With HSE06, we obtain for triclinic InSb2Te (No. 2) (remark: doubtful: it includes the strain energy of another functional's geometry) a formation energy per atom of -0.12 eV/atom.